Computed values

ordered Cd0.5Zn0.5SiO3 [R3, #146], [1-100] axis strained uniaxially by +1% by GGA-PBEsol => me* 0.32 m_0
GaB5N6 [P-62m, #189], (11-20) in-plane biaxial strain of -2.4%, no out-of-plane cell relaxation by LDA (remark: doubtful) => me* 0.92 m_0
WO3 [P4/nmm, #129], strained +1.5% in shear between [001] and [110] by GLLB-SC (remark: doubtful) => me* 0.37 m_0 [lab value: unstrained WO3 (P21/c): electron mass = 0.9 m_e (298 K, approximate value)]
ordered Mg0.4Zn0.6O [Imm2, #44] by GGA-PBEsol => me* 0.24 m_0
Ga2HgS4 [P-42m, #111] by GGA-PBE => me* 0.16 m_0
ZnSr2N2 [I4/mmm, #139] by GGA-PBEsol => me* 0.33 m_0
ordered PbZr0.5Ti0.5O3 [Amm2, #38] by LDA => me* 0.31 m_0
Ti2N2O [Cmc21, #36] by LDA => me* 0.93 m_0
VNbS5 [Pmn21, #31] by GGA-PBE (remark: doubtful) => me* 2.27 m_0
ordered Hf0.25Zr0.5Ti0.25O2 [C222, #21], [100] axis strained uniaxially by -1% by GGA-PBEsol => me* 0.84 m_0
Al2PAs [P3m1], -3% biaxial strain in the (11-20) plane by GGA-PBEsol => me* 0.34 m_0
InMn2NaTe4 [I-42m, #121], uniaxial strain ∥ [110]: +4.5%, transverse dimensions constant by GGA-PBE => me* 1.00 m_0
Al2Ga4P5As [Pmm2, #25], [010] axis strained uniaxially by -1.5% by r²SCAN => me* 0.39 m_0
ordered Sn0.5Ge0.5S [R3m, #160] by rev-vdW-DF2 => me* 0.21 m_0
GaSc3O6 [R3, #146], +3% isotropic strain within the (11-20) plane by r²SCAN => me* 1.73 m_0
WMgSr2O6 [I4/m, #87], under 20 GPa pressure by GGA-PBE (remark: doubtful) => me* 1.13 m_0
Al2ScYN4 [Pmm2, #25], (100) in-plane biaxial strain of -2.25%, no out-of-plane cell relaxation by GGA-PBEsol => me* 0.33 m_0
ordered W0.75Mo0.25SeTe [Pmm2, #25], (010) in-plane biaxial strain of +3%, no out-of-plane cell relaxation by PBE+D3(BJ) => me* 0.51 m_0
cotunnite-type SrH2 [Pnma], -1.2% biaxial strain in the (001) plane by RPBE => me* 0.62 m_0
ordered Cd0.875Hg0.125Te [Cm, #8] by PBEsol+D3 => me* 0.05 m_0
PbSrTi2O6 [P4mm], +3% uniaxial strain along [110], other dimensions held by GGA-PBEsol (remark: doubtful) => me* 0.66 m_0
MgZnO2 [R-3m], +2% biaxial strain in the (0001) plane, other dimensions held by GGA-PBE => me* 0.24 m_0
CdMg4O5 [I-4m2], -0.8% biaxial strain in the (001) plane by GGA-PBEsol => me* 0.34 m_0
ordered In0.5Ga0.5Se, sheet by PW91 => me* 0.17 m_0